Computed values

Compound	System	Functional	Remark	Result
•N≡Ga3 dangling bond with an added F, near the interface of SiO<sub>2</sub> on polar-face GaN	distance from interface 2 1.1 Å, within GaN, (000-1) N-face in contact with SiO<sub>2</sub>	HISS	one site in one model; the site was built around H, so may be tight; a lower structure may be missing; the passivant doesn't stay bonded at the defect; the defect moves or rebonds away from this site; not checked against measurements	F binding energy at fixed charge state q = -1 (free-atom reference, positive = bound) 1.38 eV; binding energy relative to an isolated F atom with the Fermi level at the conduction band minimum of GaN (positive = bound) 2.76 eV
one oxygen atom introduced into the amorphous Mo<sub>36</sub>Si<sub>18</sub>N<sub>46</sub> structure	ensemble average over cells	r²SCAN	not checked against measurements; the glass itself settled at a saddle, which makes this unsure; a learned potential made the glass	zero-point correction to the activation energy of permeation (from triplet O2 gas) 0.03 eV
Si<sub>0.5</sub>Ge<sub>0.5</sub>(100)-(2×1), with one F on each dimer atom	etch step (*Ge)GeF3 + H(g) → *Ge• + GeHF3(g) (H• breaking the last Ge-Ge back bond; once the site has reacted with 2 F2), 1.22 nm² supercell	HSE06-D3(BJ)//r2SCAN+rVV10 with a ωB97M-V cluster correction	not checked against measurements; its electronic state is in doubt; one random arrangement of the alloy	E(adsorbed products) − E(separated reactants) -1.83 eV; product desorption energy 0.64 eV
rutile TiO<sub>2</sub>(110) slab chlorinated to 2.6 terminal Cl and 2.6 bridging Cl per square nanometer	etch step *TiCl + *O + HF(g) + H2O(g) → *TiCl-F + *O-H + H2O(g) (HF splitting its H-F bond over TiCl and O, with H2O as the proton's relay), 1.15 nm² supercell	r2SCAN+rVV10	includes the strain of a crowded layer; other bonds change too; sensitive to the slab's thickness	reaction ZPE change, ΔZPE_rxn (separated products minus separated reactants) 0.10 eV
ferroelectric o-phase (Pca21) ZrO<sub>2</sub> (001) layer between two grounded Pt (110) contacts	8 cation planes thick, fcc Pt strained to fit the film, abrupt single-domain model, polarization counted from cubic fluorite, polarized from bottom to top, with one O moved from the film's outermost layer into the electrode at the bottom interface, one per 80 Å², neutral cell, planes counted from the interface that the polarization points away from	r2SCAN+rVV10	not checked against measurements; the electrode is strained by up to 5.3%; an electrode reconstructed; the defect may be spread over several sites	out-of-plane polar cation–anion displacement in cation layer 2 0.32 Å; out-of-plane polar cation–anion displacement in cation layer 3 0.33 Å; out-of-plane polar cation–anion displacement in cation layer 4 0.33 Å; out-of-plane polar cation–anion displacement in cation layer 5 0.34 Å; out-of-plane polar cation–anion displacement in cation layer 6 0.35 Å; out-of-plane polar cation–anion displacement in cation layer 7 0.37 Å
dissociation of adsorbed P(CH<sub>3</sub>)<sub>2</sub> into adsorbed PCH<sub>3</sub> and CH<sub>3</sub> on the (101) surface of θ-CuAl<sub>2</sub>, Al/Cu-terminated	-	harmonic transition-state theory on optB88-vdW//rev-vdW-DF2	the same calculation in rev-vdW-DF2 missed its lab check on barriers; the surface itself rearranges	log10 of the rate constant of the forward reaction in s⁻¹ at 200 °C -3.5; log10 of the rate constant of the forward reaction in s⁻¹ at 300 °C -0.7; log10 of the rate constant of the forward reaction in s⁻¹ at 400 °C 1.3; log10 of the reverse rate coefficient in s⁻¹ per surface site at 300 °C, for unit coverages of the reacting species -1.6
a regular Ga-O bond near the interface of Al2O3 on In0.5Ga0.5As(110)	0.0 Å into the amorphous Al2O3 from interface 1, the upper (110) face of In0.5Ga0.5As against Al2O3, total charge 0, reaction: Ga-O + H2 → Ga-H + H-O	HISS	one path at one site in one model; not checked against measurements	ΔE‡ (forward) 0.63 eV; barrier height for the reverse reaction 0.43 eV; ΔE = E<sub>final</sub> − E<sub>initial</sub> 0.20 eV
α-cristobalite SiO2(101) with 4.9 single silanols per nm²	reaction Y-O-H* + ZrCl4 → Y-O-ZrCl3* + HCl (next cycle's ligand exchange; following O-H* + YCp3 → O-Y(C5H5)2* + CpH and then O-Y(C5H5)2* + H2O → O-Y(C5H5)(OH)* + CpH and then O-Y(C5H5)(OH)* + H2O → O-Y(OH)2* + CpH; the grafted Y is bonded to three O and one OH of the surface), 1.63 nm² cell	rev-vdW-DF2//r2SCAN+rVV10	r2SCAN+rVV10 missed its lab check on barriers; a surface group had already gained or lost an atom, unlike in the equation; the starting fragment isn't quite the equation's	E(TS) − E(adsorbed reactants) 1.09 eV; saddle-point energy relative to the reactant asymptote -1.18 eV; backward activation energy from the adsorbed product complex 0.05 eV; overall barrier height including desorption, max(E<sub>j</sub> − E<sub>i</sub>) over all states i and later states j 1.66 eV